First-principles data

Task: estimate the r2SCAN+rVV10 result for K2Sb3Te6 (C2/m).
Answer: plasma frequency along a 2.43 eV, plasma frequency along b 2.40 eV, plasma frequency along c 0.86 eV and highest plasma frequency of any direction 2.43 eV

Task: estimate the r2SCAN+rVV10 result for Sc5Bi4Te (I4/m).
Answer: plasma frequency along a 3.00 eV, plasma frequency along b 3.00 eV, plasma frequency along c 3.04 eV and highest plasma frequency of any direction 3.04 eV

Task: estimate the r2SCAN+rVV10 result for Mg7Ga (P4/mmm).
Answer: plasma frequency along a 7.10 eV, plasma frequency along b 7.10 eV, plasma frequency along c 6.87 eV and highest plasma frequency of any direction 7.10 eV

Task: estimate the r2SCAN+rVV10 result for NbAl3 (Pm-3m).
Answer: plasma frequency along a 5.76 eV, plasma frequency along b 5.76 eV, plasma frequency along c 5.76 eV and highest plasma frequency of any direction 5.76 eV

Q: What does r2SCAN+rVV10 give for Ni2RhS4 (Imma)?
A: The plasma frequency along a is 2.32 eV, the plasma frequency along b is 3.12 eV, the plasma frequency along c is 2.41 eV and the highest plasma frequency of any direction is 3.12 eV.

Q: What does r2SCAN+rVV10 give for Y3Ag (Pnma)?
A: The plasma frequency along a is 1.25 eV, the plasma frequency along b is 1.25 eV, the plasma frequency along c is 1.27 eV and the highest plasma frequency of any direction is 1.27 eV.

Task: estimate the r2SCAN+rVV10 result for Y2PdSe (Cmcm).
Answer: plasma frequency along a 3.63 eV, plasma frequency along b 1.75 eV, plasma frequency along c 3.42 eV and highest plasma frequency of any direction 3.63 eV

Task: estimate the r2SCAN+rVV10 result for Cd2SbTe (P-6m2).
Answer: plasma frequency along a 5.27 eV, plasma frequency along b 5.27 eV, plasma frequency along c 2.91 eV and highest plasma frequency of any direction 5.27 eV

Q: What does r2SCAN+rVV10 give for Pb4InTe5 (I4/mmm)?
A: The plasma frequency along a is 2.44 eV, the plasma frequency along b is 2.44 eV, the plasma frequency along c is 1.29 eV and the highest plasma frequency of any direction is 2.44 eV.

Task: estimate the r2SCAN+rVV10 result for HfSiTe (P4/nmm).
Answer: plasma frequency along a 4.42 eV, plasma frequency along b 4.42 eV, plasma frequency along c 1.25 eV and highest plasma frequency of any direction 4.42 eV

Task: estimate the r2SCAN+rVV10 result for BaTaSe3 (P63/mmc).
Answer: plasma frequency along a 1.61 eV, plasma frequency along b 1.61 eV, plasma frequency along c 3.40 eV and highest plasma frequency of any direction 3.40 eV

Task: estimate the r2SCAN+rVV10 result for Rb2HgAsI6 (Fm-3m).
Answer: plasma frequency along a 2.77 eV, plasma frequency along b 2.77 eV, plasma frequency along c 2.77 eV and highest plasma frequency of any direction 2.77 eV

Task: estimate the r2SCAN+rVV10 result for HfMoP (P-62m).
Answer: plasma frequency along a 2.12 eV, plasma frequency along b 2.12 eV, plasma frequency along c 3.32 eV and highest plasma frequency of any direction 3.32 eV

Q: What does r2SCAN+rVV10 give for Sc3Si2 (P4/mbm)?
A: The plasma frequency along a is 2.67 eV, the plasma frequency along b is 2.67 eV, the plasma frequency along c is 2.31 eV and the highest plasma frequency of any direction is 2.67 eV.

Task: estimate the r2SCAN+rVV10 result for GeSb3Se6 (R3).
Answer: plasma frequency along a 1.76 eV, plasma frequency along b 1.76 eV, plasma frequency along c 1.16 eV and highest plasma frequency of any direction 1.76 eV

Q: What does r2SCAN+rVV10 give for rock-salt HfC (Fm-3m)?
A: The plasma frequency along a is 3.75 eV, the plasma frequency along b is 3.75 eV, the plasma frequency along c is 3.75 eV and the highest plasma frequency of any direction is 3.75 eV.

Q: What does r2SCAN+rVV10 give for LiPdSn (P4/nmm)?
A: The plasma frequency along a is 6.33 eV, the plasma frequency along b is 6.33 eV, the plasma frequency along c is 3.29 eV and the highest plasma frequency of any direction is 6.33 eV.